{"compound": "Ibam SiSe2(010) on Ia-3d Y3Al5O12(100)", "method": "r2SCAN+rVV10 with HSE06 band edges", "valence band offset E_v(SiSe2) − E_v(Y3Al5O12) [eV]": 0.848, "conduction band offset E_c(SiSe2) − E_c(Y3Al5O12) [eV]": -2.74}
{"compound": "1L-MoTeSe/1L-WSeTe", "method": "r2SCAN+rVV10 with HSE06 band edges", "remark": "this method failed a lab check: barrier for holes", "valence band offset E_v(WSeTe) − E_v(MoTeSe) [eV]": 1.02}
{"compound": "film of HfW2(110) [Fd-3m] on Nb3Au(100) [Pm-3n], lattice match 3", "method": "r2SCAN+rVV10", "ideal work of separation [J m-2]": 4.96, "shortest nearest-neighbour distance across the interface [Å]": 2.58, "contact potential difference Φ(HfW2) − Φ(Nb3Au) [eV]": -0.377}
{"compound": "P-62m TaN(10-11) on F-43m BeS(110)", "method": "r2SCAN+rVV10", "shortest nearest-neighbour distance across the interface [Å]": 1.61, "dipole potential step across the interface [eV]": -0.0583}
{"compound": "P6/mmm VB2(10-12) on F-43m CdSe(110)", "method": "r2SCAN+rVV10", "shortest nearest-neighbour distance across the interface [Å]": 2.27, "dipole potential step across the interface [eV]": -0.602}
{"compound": "film of InSe(0001) [P6_3/mmc] on Si(111) [Fd-3m]", "method": "r2SCAN+rVV10", "shortest nearest-neighbour distance across the interface [Å]": 2.31}
{"compound": "Fm-3m Pt(100) on F-43m ZnTe(100)", "method": "r2SCAN+rVV10", "shortest nearest-neighbour distance across the interface [Å]": 2.48, "dipole potential step across the interface [eV]": -0.0625}
{"compound": "MgCN2(11-20) [R-3m] with a LiF(100) [Fm-3m] overlayer", "method": "r2SCAN+rVV10 with HSE06 band edges", "valence band offset E_v(LiF) − E_v(MgCN2) [eV]": -4.12, "conduction band offset E_c(LiF) − E_c(MgCN2) [eV]": 2.70}
{"compound": "SrZrxTi1−xO3 (x = 0.5)/KNbO3 interface on SrHf0.5Sn0.5O3(001)", "method": "a dielectric-dependent hybrid with spin–orbit coupling", "remark": "this method failed a lab check: barrier for electrons", "conduction band offset E_c(KNbO3) − E_c(SrZr0.5Ti0.5O3) [eV]": -1.25}
{"compound": "Fm-3m Al(100) on Pm-3m KNiF3(100)", "method": "r2SCAN+rVV10", "shortest nearest-neighbour distance across the interface [Å]": 1.88, "dipole potential step across the interface [eV]": 0.376}
{"compound": "TaN/ZnSe(001) stack", "method": "r2SCAN with HSE06 band edges", "remark": "this method failed a lab check: a barrier's change between two contacts on one III–V crystal; this method failed a lab check: a barrier's change between two nitrides or other such compounds on Si or Ge", "electron injection barrier [eV]": 1.29, "hole injection barrier [eV]": 1.00}
{"compound": "film of GaP(100) [F-43m] on Sr4As2O(001) [I4/mmm]", "method": "r2SCAN+rVV10", "ideal work of separation [J m-2]": 1.03, "shortest nearest-neighbour distance across the interface [Å]": 2.38, "dipole potential step across the interface [eV]": 0.993}
{"compound": "NaI(110) [Fm-3m] with a Cu2ZnSiS4(010) [Pmn2_1] overlayer, lattice match 2", "method": "r2SCAN+rVV10 with HSE06 band edges", "valence band offset E_v(Cu2ZnSiS4) − E_v(NaI) [eV]": 0.957, "conduction band offset E_c(Cu2ZnSiS4) − E_c(NaI) [eV]": -0.812}
{"compound": "a-HfO2 covered by BaCd", "method": "r2SCAN with HSE06 band edges", "remark": "a learned potential made the glass; doubtful", "hole injection barrier [eV]": 4.69}
{"compound": "Rh(111)/1L WSSe (S side down)", "method": "r2SCAN+rVV10 with HSE06 band edges", "remark": "this method failed a lab check: a barrier's change between two contacts, against spectra", "electron injection barrier [eV]": 0.800, "hole injection barrier [eV]": 1.13}
{"compound": "film of Al(100) [Fm-3m] on MnAs(10-10) [P6_3/mmc]", "method": "r2SCAN+rVV10", "ideal work of separation [J m-2]": 1.40, "shortest nearest-neighbour distance across the interface [Å]": 2.44, "contact potential difference Φ(Al) − Φ(MnAs) [eV]": -0.574}